## Ag2Al2S3Te (space group C2, monoclinic), As-for-S substitution (AsS) (site 1 of 2), 1/12 substitution
r²SCAN+rVV10 results
remark: doubtful: it includes the strain energy of another functional's geometry
energy of substitution: 2.30 eV

## Mg2SnSiAs4 (space group I-4, tetragonal), Ca-for-Mg substitution (CaMg) (site 2 of 2), 1/10 substitution
PBEsol results
energy of substitution: -0.53 eV

## TiSTe (space group P2/m, monoclinic), Se-for-Te substitution (SeTe), 1/8 substitution
HSE06+D3(BJ) results
energy of substitution: -0.60 eV

## Hf2ZrS4Se2 (space group P1, triclinic), Sb-for-Zr substitution (SbZr), 1/4 substitution
rVV10 results
energy of substitution: 4.38 eV

## Pd2Al (space group Pnma, orthorhombic), Cd-for-Al substitution (CdAl), 1/8 substitution
PBEsol results
energy of substitution: 1.83 eV

## BeCdSe2 (space group Pmn2_1, orthorhombic), Au-for-Be substitution (AuBe), 1/8 substitution
PBEsol results
energy of substitution: 2.37 eV

## strontium titanate (SrTiO3) (space group Imma, orthorhombic), Ta-for-Ti substitution (TaTi), 1/6 substitution
r²SCAN results
energy of substitution: 0.76 eV

## Ni5Al3 (space group Cmmm, orthorhombic), Zn-for-Ni substitution (ZnNi) (next to 4 Al and 8 Ni), 1/20 substitution
LDA results
remark: doubtful: it includes the strain energy of another functional's geometry
energy of substitution: 0.23 eV

## MgCdZn2Se4 (space group I-42m), Cu substituting for Mg, 1 in 5
MACE-MPA-0+D3(BJ) (machine-learned potential) results
energy of substitution: 2.30 eV

## InAlS2 (space group C2/m, monoclinic), I-for-S substitution (IS) (2-fold site), 1/16 substitution
PBEsol results
remark: doubtful
energy of substitution: 0.66 eV

## BaHgSnS4 (space group Ama2, orthorhombic), K-for-Ba substitution (KBa), 1/4 substitution
PBEsol results
energy of substitution: 3.55 eV

## MgCu2SiSe4 (space group Pmn2_1, orthorhombic), Au-for-Cu substitution (AuCu), 1/8 substitution
HSE06 results
energy of substitution: 0.86 eV

## TiMnRuAl (space group F-43m, cubic), Co-for-Mn substitution (CoMn), 1/8 substitution
PET-OMat-S (machine-learned potential) results
energy of substitution: -0.63 eV

## La3Ga3Al8 (space group Immm, orthorhombic), Hg-for-Ga substitution (HgGa) (10-fold site), 1/9 substitution
PBEsol results
energy of substitution: 0.03 eV

## Cd2SSe (space group Pmm2, orthorhombic), Ga-for-Cd substitution (GaCd) (site 5 of 6), 1/16 substitution
r²SCAN results
energy of substitution: 1.05 eV

## Sc4SiS3 (space group I4/mmm, tetragonal), Se-for-S substitution (SeS) (site 1 of 2), 1/12 substitution
r²SCAN+SOC results
remark: doubtful: it includes the strain energy of another functional's geometry
energy of substitution: 0.63 eV